ScMg₂Zn (I4/mmm) was studied in DFT (r2SCAN), where its shear modulus equals 36.5 GPa, its Young's modulus equals 89.8 GPa, its Poisson ratio equals 0.23, its density equals 3.27 g/cm³, its hydrostatic bulk modulus equals 55.2 GPa and its universal anisotropy index equals 1.2.

K3Sc2PaSe6 (C2/m) was studied in r2SCAN+rVV10, where its theoretical band gap equals 0.0 eV.

Within DFT (r2SCAN), KZrSnF₇ (Pmna) is found to have an electrons per atom (filled shells, K 3p) of 6.0, a band centre from the valence band top (filled shells, K 3p) of -11.84 eV, an electrons per atom (filled shells, Zr 4d) of 1.5, a band centre from the valence band top (filled shells, Zr 4d) of -5.33 eV, an electrons per atom (filled shells, Sn 5s) of 1.7 and a band centre from the valence band top (filled shells, Sn 5s) of -3.12 eV.

Within r2SCAN+rVV10, Ba₆SbS₂Cl₃ (C2/m) is found to have a field gradient Vzz (Sb) of 3.17 ×10²¹ V/m², a field gradient's asymmetry (Sb) of 0.12, a quadrupole coupling size (Sb) of 41.7 MHz, a highest NQR line (Sb) of 12.5 MHz, a field gradient Vzz (S) of 1.28 ×10²¹ V/m² and a field gradient's asymmetry (S) of 0.03.

VNiCuZn (P4mm) was studied in DFT (r2SCAN), where its net moment equals 0.0 μB per atom.

Within r2SCAN+rVV10, In3AsSe2S (Pmn21) is found to have an electrons per atom (filled shells, In 5s) of 1.0, a band centre from the valence band top (filled shells, In 5s) of -6.35 eV, an electrons per atom (filled shells, In 5p) of 1.6, an electrons per atom (filled shells, As 4s) of 1.5, a band centre from the valence band top (filled shells, As 4s) of -10.91 eV and an electrons per atom (filled shells, As 4p) of 3.8.

K3V2Cl7 (I4/mmm) was studied in hybrid DFT (HSE06), where its theoretical band gap equals 4.0 eV.

PbGe₃Se₄ (Pm) was studied in r2SCAN+rVV10, where its electrons per atom (filled shells, Se 4p) equals 4.4 and its band centre from the valence band top (filled shells, Se 4p) equals -2.91 eV.

Within r2SCAN+U+rVV10 shifted to the HSE06 gap, Ca₃VCl₈ (R3̄m) is found to have an onset of direct absorption at 1 per μm of 5.18 eV, a theoretical onset above band gap of 0.83 eV, an onset of direct absorption at 10 per μm of 7.12 eV, a direct absorption at 589 nm of 0.00 per μm and an efficiency of an ideal solar cell 0.5 μm thick by direct absorption of 0.0 %.

Within r2SCAN+rVV10 shifted to the HSE06 gap, C₁₆H₂₀O₂S (P1̄) is found to have an onset of direct absorption at 1 per μm of 4.85 eV, a theoretical onset above band gap of 0.03 eV, an onset of direct absorption at 10 per μm of 5.43 eV, a direct absorption at 589 nm of 0.00 per μm and an efficiency of an ideal solar cell 0.5 μm thick by direct absorption of 0.0 %.

Within DFT (r2SCAN), CrRhPd6 (P4/mmm) is found to have a volume of 15 Å³ per atom.

Within DFT (r2SCAN), AgAuIn₂O₄ (P6̄m2) is found to have an interband onset of 3.08 eV, a sunlight absorbed by an opaque piece of 81 %, a daylight through a 10 nm film of 90 %, a width of hyperbolic range of 0.00 eV and a mean interband ε2 from 800 to 2500 nm of 0.01.

PrNdCl₆ (P6̄) was studied in r2SCAN+rVV10, where its electron mass (in the ab plane) equals 1.2 m_e and its electron mass (along c) equals 1.3 m_e.

Within DFT (r2SCAN), Ca2MgNi4Ge3 (P-4m2) is found to have a volume of 17 Å³ per atom.

Within DFT (r2SCAN), kieserite-type ZnSeO₄·H₂O is found to have a bulk over shear modulus of 2.24, a longitudinal sound speed of 4.71 km/s, a transverse sound speed of 2.49 km/s, a mean sound speed of 2.79 km/s, a Debye temperature of 376 K and a minimum lattice thermal conductivity of 1.1 W/(m K).

Ta₃W₃Mo₂ (Immm) was studied in DFT (r2SCAN) (remark: metallic, and in good metals electrons carry most of the heat), where its bulk over shear modulus equals 2.44, its longitudinal sound speed equals 5.02 km/s, its transverse sound speed equals 2.58 km/s, its mean sound speed equals 2.89 km/s, its Debye temperature equals 338 K and its minimum lattice thermal conductivity equals 0.87 W/(m K).

Cs₁₁Tl₆Cl₂₉ (C2/m) was studied in r2SCAN+rVV10, where its mean electron mass equals 0.79 electron masses.

Within DFT (r2SCAN), Ni₂PdSn (Fm3̄m) is found to have a states at Fermi level with spin-orbit coupling of 0.56 per eV per atom.

Within DFT (r2SCAN), AsAtO₅ (Cc) is found to have a mean Bader basin volume (As) of 7.9 Å³, a mean Bader basin volume (At) of 15.1 Å³ and a mean Bader basin volume (O) of 17.1 Å³.

Within DFT (r2SCAN), BaSr₂O₃ (Immm) is found to have a bulk over shear modulus of 1.74, a longitudinal sound speed of 5.31 km/s, a transverse sound speed of 3.03 km/s, a mean sound speed of 3.37 km/s, a Debye temperature of 379 K and a minimum lattice thermal conductivity of 0.90 W/(m K).

Within r2SCAN+rVV10 shifted to the HSE06 gap, RbNa₃S₂ (C2/m) is found to have a refractive index at long wavelengths of 1.89, an electronic permittivity of 3.57, a refractive index at 589 nm of 1.98, a birefringence at long wavelengths of 0.022, a birefringence at 589 nm of 0.025 and a Abbe number of 12.

La₂CuIn₈ (P4/mmm) was studied in DFT (r2SCAN), where its electrons per atom (filled shells, In 5s) equals 1.2, its band centre from the Fermi level (filled shells, In 5s) equals -5.32 eV, its electrons per atom (filled shells, In 5p) equals 1.9 and its band centre from the Fermi level (filled shells, In 5p) equals -2.84 eV.

Within DFT (r2SCAN), LiSr₃OsO₆ (R3̄c) is found to have a quadrupole coupling size (Sr) of 32.2 MHz, a highest NQR line (Sr) of 4.96 MHz, a field gradient Vzz (O) of 5.46 ×10²¹ V/m², a field gradient's asymmetry (O) of 0.07, a quadrupole coupling size (O) of 3.38 MHz and a highest NQR line (O) of 1.01 MHz.

Within r2SCAN+U, trirutile LiNiFeF₆ (P4₂nm) is found to have a volume of 11 Å³ per atom.